Simulation summary

r²SCAN+rVV10 gives RbCa<sub>2</sub>PuCl<sub>8</sub> [#10] a magnetisation of 0.16 T.
DFT-r2SCAN gives Co<sub>6</sub>NiPd [#12] a magnetisation of 1.58 T and a spin polarisation at Fermi level of -58 %.
DFT-r2SCAN gives Tutton salt Rb<sub>2</sub>Cu(SO<sub>4</sub>)<sub>2</sub>·6H<sub>2</sub>O a magnetisation of 0.034 T.
r²SCAN+U+rVV10 predicts that Sn<sub>2</sub>VF<sub>8</sub> [#12] has a magnetisation of 0.070 T.